Calculated properties

| compound | case | functional | remark | barrier ΔE‡ to the back reaction [eV] |
|---|---|---|---|---|
| bare siloxane-terminated α-quartz SiO2(0001) | reaction GaMe3 → GaMe2* + Me* (dissociative adsorption), 1.44 nm² cell | HSE06-D3(BJ)//r2SCAN+rVV10 | r2SCAN+rVV10 missed its lab check on barriers; another bond may react more easily; may be largely strain | 0.24 |